At the DFT (r2SCAN) level, InHfS (space group P4/nmm) shows a density of 9.029 g/cm³, a mean distance to the nearest neighbour of 2.658 Å, a lattice constant a of 3.780 Å, a lattice constant c of 8.378 Å and a mean distance from the In site to its 4 nearest neighbours of 2.673 Å.
At the DFT (r2SCAN) level, Al₂Ga₂InAs₅ (space group Imm2) shows a density of 4.750 g/cm³, a mean distance to the nearest neighbour of 2.478 Å, a lattice constant a of 4.068 Å, a lattice constant b of 4.071 Å, a lattice constant c of 28.82 Å and a mean distance from the As site to its 4 nearest neighbours of 2.495 Å.
According to DFT (r2SCAN), La₄SiGeS₂ (space group I4̄m2) has a density of 5.286 g/cm³, a mean distance to the nearest neighbour of 3.040 Å, a lattice constant a of 6.080 Å, a lattice constant c of 12.25 Å and a mean distance from the La site to its 6 nearest neighbours of 3.047 Å.
At the DFT (r2SCAN) level, SnO2 (space group Ibam) shows a density of 4.899 g/cm³, a mean distance to the nearest neighbour of 1.962 Å, a lattice constant a of 4.009 Å, a lattice constant b of 13.72 Å, a lattice constant c of 11.14 Å and a mean distance from Sn to its 4 nearest neighbours of 1.979 Å. In experiments on SnO2 (rutile, P42/mnm), the density is 6.85 g/cm³.